Computed values

HfSe (P-6m2), in the TiSe lattice | DFT-PBEsol | calculated bandgap energy: 0.00 eV
SrTaP2O8 (C2/m) | DFT (LDA) | calculated bandgap energy: 0.00 eV